ωB97M-V/SMD//B3LYP-D4 with no outer waters run on [Zr(C4H4O6)(H2O)6]²⁺(aq), square antiprismatic, singlet, ligand bound by 1 alcohol O and 1 carboxyl O, protonated at alcohol O and carboxyl O; ligand, in any protonation state: L-tartrate finished: HOMO energy = -10.203 eV, LUMO energy (may be a diffuse state) = 0.355 eV, continuum solvation energy = -1057.5 kJ/mol, dipole moment (about the center of mass) = 26.77 D
ωB97M-V/SMD//B3LYP-D4 with no outer waters run on [Ru(NH3)5(H2O)]²⁺(aq), octahedral coordination, spin singlet finished: HOMO energy = -7.547 eV, LUMO energy (may be a diffuse state) = 0.588 eV, continuum solvation energy = -802.2 kJ/mol, dipole moment (about the center of mass) = 2.08 D
ωB97M-V/SMD//B3LYP-D4 with no outer waters run on [Mn(NH3)(H2O)6]²⁺(aq), pentagonal bipyramidal, sextet finished: HOMO energy = -9.461 eV, LUMO energy (may be a diffuse state) = 0.335 eV, continuum solvation energy = -864.7 kJ/mol, dipole moment (about the center of mass) = 7.41 D
ωB97M-V/SMD//B3LYP-D4 with no outer waters run on [Zn(C2H4NO2)(OH)(H2O)3]⁰(aq), octahedral, singlet, ligand bound by 1 amine N and 1 carboxyl O; ligand, in any protonation state: glycinate finished: HOMO energy = -9.635 eV, LUMO energy (may be a diffuse state) = 0.570 eV, continuum solvation energy = -185.7 kJ/mol, dipole moment = 6.21 D
ωB97M-V/SMD//B3LYP-D4 with no outer waters run on Ge(C2H3O2)(OH)5²⁻ ion in water solution, octahedral, singlet, ligand bound by 1 carboxyl O; ligand, in any protonation state: acetate finished: HOMO energy = -9.744 eV, LUMO energy (may be a diffuse state) = 0.882 eV, continuum solvation energy = -896.7 kJ/mol, dipole moment (about the center of mass) = 8.06 D
ωB97M-V/SMD//B3LYP-D4 with no outer waters run on aqueous species CH3N5, singlet, protonated at ring N; ligand, in any protonation state: 5-aminotetrazolate finished: HOMO energy = -9.229 eV, LUMO energy (may be a diffuse state) = 1.287 eV, continuum solvation energy = -79.2 kJ/mol, dipole moment = 9.15 D
ωB97M-V/SMD//B3LYP-D4 with no outer waters run on [Au(C5H7O2)(H2O)3]²⁺(aq), square planar, singlet, ligand bound by 1 C; ligand, in any protonation state: acetylacetonate (remark: a structure keeps a stray imaginary mode) finished: HOMO energy = -10.764 eV, LUMO energy (may be a diffuse state) = -1.977 eV, continuum solvation energy = -906.6 kJ/mol, dipole moment (about the center of mass) = 7.21 D
ωB97M-V/SMD//B3LYP-D4 with no outer waters run on [Cu(CH2N5)(H2O)]⁰(aq), linear, singlet, ligand bound by 1 ring N; ligand, in any protonation state: 5-aminotetrazolate finished: HOMO energy = -8.727 eV, LUMO energy (may be a diffuse state) = 0.594 eV, continuum solvation energy = -152.6 kJ/mol, dipole moment = 17.61 D
ωB97M-V/SMD//B3LYP-D4 with no outer waters run on Ca(C2H4O7P2)(H2O)4²⁻ ion in water solution, distorted pentagonal bipyramidal, singlet, ligand bound by 3 phosphoryl O, protonated at alcohol O; ligand, in any protonation state: 1-hydroxyethane-1,1-diphosphonate finished: HOMO energy = -8.637 eV, LUMO energy (may be a diffuse state) = 0.624 eV, continuum solvation energy = -1101.0 kJ/mol, dipole moment (about the center of mass) = 28.92 D
ωB97M-V/SMD//B3LYP-D4 with no outer waters run on [Ga(CH5N)(H2O)5]³⁺ dissolved in water, octahedral, singlet, ligand bound by 1 amine N; ligand, in any protonation state: methylamine finished: HOMO energy = -12.185 eV, LUMO energy (may be a diffuse state) = 0.106 eV, continuum solvation energy = -1935.0 kJ/mol, dipole moment (about the center of mass) = 7.49 D
ωB97M-V/SMD//B3LYP-D4 with no outer waters run on [HfF3(OH)(H2O)2]⁰(aq), octahedral coordination, spin singlet finished: HOMO energy = -11.281 eV, LUMO energy (may be a diffuse state) = 0.611 eV, continuum solvation energy = -173.8 kJ/mol, dipole moment = 15.21 D
ωB97M-V/SMD//B3LYP-D4 with no outer waters run on [ReO3(OH)(H2O)]⁰(aq), distorted trigonal bipyramidal, singlet finished: HOMO energy = -11.343 eV, LUMO energy (may be a diffuse state) = -0.526 eV, continuum solvation energy = -92.4 kJ/mol, dipole moment = 5.49 D
ωB97M-V/SMD//B3LYP-D4 with no outer waters run on [Ga(C3H3NS)(H2O)5]³⁺ dissolved in water, octahedral, singlet, ligand bound by 1 ring N; ligand, in any protonation state: thiazole finished: HOMO energy = -10.218 eV, LUMO energy (may be a diffuse state) = 0.122 eV, continuum solvation energy = -1822.2 kJ/mol, dipole moment (about the center of mass) = 16.72 D
ωB97M-V/SMD//B3LYP-D4 with no outer waters run on [Ti(C7H5O2)(OH)3(H2O)2]⁰(aq), distorted octahedral, singlet, ligand bound by 1 carboxyl O; ligand, in any protonation state: benzoate finished: HOMO energy = -9.547 eV, LUMO energy (may be a diffuse state) = 0.245 eV, continuum solvation energy = -128.8 kJ/mol, dipole moment = 8.02 D
ωB97M-V/SMD//B3LYP-D4 with no outer waters run on aqueous [AsO2(OH)]²⁻, trigonal pyramidal, singlet finished: HOMO energy = -7.696 eV, LUMO energy (may be a diffuse state) = 1.669 eV, continuum solvation energy = -1030.5 kJ/mol, dipole moment (about the center of mass) = 8.07 D
ωB97M-V/SMD//B3LYP-D4 with no outer waters run on aqueous C10H13N2O8³⁻, singlet, protonated at amine N; ligand, in any protonation state: ethylenediaminetetraacetate finished: HOMO energy = -8.115 eV, LUMO energy (may be a diffuse state) = 1.036 eV, continuum solvation energy = -1531.1 kJ/mol, dipole moment (about the center of mass) = 15.37 D